Simulation summary

| Crystal | Space group | System | Theory | Bader charge on Mn [e] | Local magnetic moment on Mn [μB] | Trace of the relaxation volume tensor [Å³] | Shortest Mn-Si interatomic distance [Å] | Shortest Mn-Nb interatomic distance [Å] |
|---|---|---|---|---|---|---|---|---|
| NbSi2 | P6222 | Mn on Si's site | r²SCAN | 0.35 | 3.52 | 3.7 | 2.56 | 2.68 |